Computed values

AcPtAl2Ge (I4mm) / r2SCAN / ε′(633 nm) 5.1 / imaginary part of the dielectric function at 633 nm 22
La3Pd2In3 (P-62m) / r2SCAN / ε′(633 nm) -4.1 / imaginary part of the dielectric function at 633 nm 15
Ga<sub>8</sub>Ir<sub>3</sub>Sr<sub>3</sub> (#71) / r2SCAN / ε′(633 nm) -0.11 / imaginary part of the dielectric function at 633 nm 17
YMg3Cu (Cmmm) / r2SCAN / ε′(633 nm) -14 / imaginary part of the dielectric function at 633 nm 16
VMoPt2 (P4/mmm) / r2SCAN / ε′(633 nm) 4.0 / imaginary part of the dielectric function at 633 nm 41
IrNiBaSi<sub>2</sub> (#119) / r2SCAN / ε′(633 nm) -3.9 / imaginary part of the dielectric function at 633 nm 12
Au<sub>4</sub>MgSc<sub>2</sub>Sr (#166) / r2SCAN / ε′(633 nm) -8.7 / imaginary part of the dielectric function at 633 nm 10
Be<sub>13</sub>La (#226) / r2SCAN / ε′(633 nm) 3.0 / imaginary part of the dielectric function at 633 nm 17
Sn<sub>3</sub>Nb<sub>12</sub>As (#47) / r2SCAN / ε′(633 nm) 2.9 / imaginary part of the dielectric function at 633 nm 27
AuCu<sub>3</sub>Ba<sub>2</sub> (#69) / r2SCAN / ε′(633 nm) -3.9 / imaginary part of the dielectric function at 633 nm 13
LuSn2 (Cmcm) / r2SCAN / ε′(633 nm) -4.6 / imaginary part of the dielectric function at 633 nm 21
Ga<sub>2</sub>Cr<sub>3</sub>TaC<sub>2</sub> (#156) / r2SCAN / ε′(633 nm) 10 / imaginary part of the dielectric function at 633 nm 22
InCu<sub>5</sub> (#123) / r2SCAN / ε′(633 nm) -12 / imaginary part of the dielectric function at 633 nm 8.0
W<sub>2</sub>La<sub>2</sub>Si<sub>2</sub>C (#12) / r2SCAN / ε′(633 nm) 6.1 / imaginary part of the dielectric function at 633 nm 17
Y2Mg2Cu15 (R-3m) / r2SCAN / ε′(633 nm) -10 / imaginary part of the dielectric function at 633 nm 9.9
GaIr<sub>4</sub>La<sub>2</sub>Sb<sub>3</sub> (#115) / r2SCAN / ε′(633 nm) 2.7 / imaginary part of the dielectric function at 633 nm 13
Pd<sub>2</sub>Ir<sub>2</sub>La<sub>3</sub>Ge<sub>4</sub> (#71) / r2SCAN / ε′(633 nm) 3.6 / imaginary part of the dielectric function at 633 nm 14
MnMoTa<sub>4</sub> (#123) / r2SCAN / ε′(633 nm) 3.6 / imaginary part of the dielectric function at 633 nm 30
AgPtPd<sub>2</sub> (#65) / r2SCAN / ε′(633 nm) -13 / imaginary part of the dielectric function at 633 nm 15
InIr<sub>2</sub>Mg<sub>2</sub>Sc<sub>5</sub> (#127) / r2SCAN / ε′(633 nm) -0.41 / imaginary part of the dielectric function at 633 nm 15
Zr6AgIn5 (Cmmm) / r2SCAN / ε′(633 nm) 2.0 / imaginary part of the dielectric function at 633 nm 15
Nb12Sn3Ge (Pmmm) / r2SCAN / ε′(633 nm) 2.2 / imaginary part of the dielectric function at 633 nm 25
ZnAg<sub>2</sub>Sc<sub>8</sub> (#12) / r2SCAN / ε′(633 nm) -1.9 / imaginary part of the dielectric function at 633 nm 15
ordered SrSn<sub>0.5</sub>Ge<sub>0.5</sub> (#38) / r2SCAN / ε′(633 nm) 17 / imaginary part of the dielectric function at 633 nm 11
SnPtLaSi (#11) / r2SCAN / ε′(633 nm) 4.7 / imaginary part of the dielectric function at 633 nm 17
Cu2HgSnTeS3 (Cm) / r2SCAN / ε′(633 nm) 7.5 / imaginary part of the dielectric function at 633 nm 6.1
Zn<sub>4</sub>Au<sub>3</sub>Cu (#166) / r2SCAN / ε′(633 nm) -11 / imaginary part of the dielectric function at 633 nm 6.7
Ir<sub>2</sub>Sc<sub>7</sub>S<sub>2</sub> (#44) / r2SCAN / ε′(633 nm) 1.0 / imaginary part of the dielectric function at 633 nm 13
LaNi2Zn10 (Fmmm) / r2SCAN / ε′(633 nm) -6.2 / imaginary part of the dielectric function at 633 nm 24
GdIr2 (Fd-3m) / r2SCAN / ε′(633 nm) -8.8 / imaginary part of the dielectric function at 633 nm 36
ZnPt<sub>3</sub>B (#12) / r2SCAN / ε′(633 nm) -3.4 / imaginary part of the dielectric function at 633 nm 19
Ti<sub>5</sub>ZrC<sub>3</sub> (#12) / r2SCAN / ε′(633 nm) 5.9 / imaginary part of the dielectric function at 633 nm 14